ZnGaInO4 (space group P2/m, monoclinic), antisite Zn on the Ga sublattice, Ga and Zn ordered in rows, charge +1, spin 1, about Cs symmetry, nucleus: Ga with 5 O at 1.85 to 2.15 Å, 1.93 Å from the atom with the most spin, mean of 2 alike
functional: HSE06
N↑ − N↓ in the atom's Voronoi cell: -0.010 electrons
s-orbital spin population in the atom's PAW sphere: -0.004 electrons
p-orbital spin population in the atom's PAW sphere: -0.009 electrons
d-projected spin magnetization within the atom's PAW sphere: -0.001 electrons

(0001) plane of low quartz (α-SiO2) with a silanol number of 9.7 OH/nm² (all geminal), ordered monolayer of the aminosilane C16H21NSi (O-H* + R-SiMe2(NMe2) → O-SiMe2R* + HNMe2, R = biphenyl-4-yl)
functional: r2SCAN+rVV10 on rev-vdW-DF2 geometries
remark: not checked against measurements; a small difference, which magnifies errors; at one density or more, includes a rearrangement of the surface
incremental reaction energy per added molecule (1.95 → 2.44 nm⁻², negative if exothermic): -0.3 eV
incremental reaction energy per added molecule (2.44 → 3.25 nm⁻², negative if exothermic): 1.0 eV